r²SCAN predicts that IrCo5 [P-62m] has an E_form of 0.0 eV/atom.

r²SCAN predicts that MgHgSe2 [Pmn21] has an E_form of -0.9 eV/atom.

r²SCAN+rVV10 gives Sn5Ga2La4 [P2/m] an E_form of -0.8 eV/atom.

r²SCAN predicts that Al3CuNb2 [R-3m] has an E_form of -0.5 eV/atom.

r²SCAN predicts that Mn2RbTe4 [P2/m] has an E_form of -0.6 eV/atom.

r²SCAN gives GaCo5Mn6 [Cmmm] an E_form of -0.2 eV/atom.

r²SCAN+rVV10 predicts that GaHo4Se3 [I4/mmm] has an E_form of -1.8 eV/atom.

r²SCAN+rVV10 gives chalcopyrite In0.5Ga0.5P an E_form of -0.4 eV/atom.